## Ni3In3Sn2 (space group Pm)
WC results
computed band gap: 0.00 eV